Simulation summary

| Formula | Symmetry | Theory | Computed bandgap energy [eV] |
|---|---|---|---|
| Zr4PdPtSi4 | C2/m | HSE12 | 0.0 |